{"formula": "spinel Ge3N4", "xc": "vdW-DF-C09", "remark": "doubtful: it includes the strain energy of another functional's geometry", "formation enthalpy [eV/atom]": -0.28, "experimental value": "Ge3N4 (phase not stated): formation enthalpy = -15.1 kcal/mol (298 K)"}
{"formula": "TaNbAsP", "sg": "Imm2", "xc": "MACE-MPA-0 (machine-learned potential)", "formation enthalpy [eV/atom]": -0.75}
{"formula": "rhombohedral NaTiNBr", "sg": "R3m", "xc": "DFT-PBEsol", "formation enthalpy [eV/atom]": -1.11}
{"formula": "tetragonal CsAuCl3 perovskite", "sg": "I4/mmm", "xc": "DFT (r2SCAN)", "remark": "doubtful: it includes the strain energy of another functional's geometry", "formation enthalpy [eV/atom]": -1.26}
{"formula": "monoclinic ordered In0.4Ga0.4Al0.2As0.4P0.6", "sg": "Cm", "xc": "SevenNet-l3i5 (machine-learned potential)", "formation enthalpy [eV/atom]": -0.36}
{"formula": "orthorhombic NbPSe", "sg": "Immm", "xc": "PET-MAD-S 1.6 (machine-learned potential)", "formation enthalpy [eV/atom]": -0.84}
{"formula": "orthorhombic ordered Ta0.6Nb0.4Si", "sg": "Immm", "xc": "optB88-vdW", "formation enthalpy [eV/atom]": -0.07}
{"formula": "monoclinic SnSi5Ge5C", "sg": "Pm", "xc": "LAK", "remark": "doubtful: it includes the strain energy of another functional's geometry", "formation enthalpy [eV/atom]": 0.30}
{"formula": "orthorhombic Ru2Pt", "sg": "Immm", "xc": "r2SCAN+D3(BJ)-ATM", "remark": "doubtful: it includes the strain energy of another functional's geometry", "formation enthalpy [eV/atom]": 0.02}
{"formula": "trigonal MgSiAs2", "sg": "P3m1", "xc": "PET-OMat-S (machine-learned potential)", "formation enthalpy [eV/atom]": -0.14}
{"formula": "tetragonal SrSnP", "sg": "P4/nmm", "xc": "DFT-PBEsol", "formation enthalpy [eV/atom]": -0.77}
{"formula": "monoclinic NbSnS4", "sg": "P2/m", "case": "two-dimensional (2D) nanosheet, 1L nanosheet", "xc": "r2SCAN+D3(BJ)", "formation enthalpy [eV/atom]": -0.77}
{"formula": "tetragonal WPt", "sg": "P4/mmm", "xc": "optB88-vdW", "formation enthalpy [eV/atom]": -0.19}
{"formula": "tetragonal CaBeZnGe2", "sg": "P4/nmm", "xc": "PET-MAD-S 1.6 (machine-learned potential)", "formation enthalpy [eV/atom]": -0.35}
{"formula": "NbMoPd2Si2", "sg": "Pmn21", "xc": "PET-OMat-S (machine-learned potential)", "formation enthalpy [eV/atom]": -0.55}
{"formula": "monoclinic Pb6S5Se", "sg": "P2/m", "xc": "MACE-MPA-0 (machine-learned potential)", "formation enthalpy [eV/atom]": -0.55}